compound & system & functional & remark & EB(Ga 2p) − ⟨EB(Ga 2p, defect-free film)⟩ [eV] \\
\hline
low-density amorphous InGaZnO4 (4.75 g/cm³) & Ga atom (neighbours O at 1.80, 1.81, 1.84 and 1.88 Å; nearest metal In at 2.99 Å; 2.21 Å from the defect) at an O vacancy (charge +2; the missing O was bonded to 3 In and 1 Ga; nearest metals In at 2.0 Å, Ga at 2.2 Å, In at 2.4 Å, In at 2.8 Å and Zn at 3.5 Å) & HSE06 ΔSCF on r2SCAN geometries & not checked against measurements; a learned potential made the glass; without the cell's charged background, about 0.2 eV higher per unit of positive charge & -0.55 \\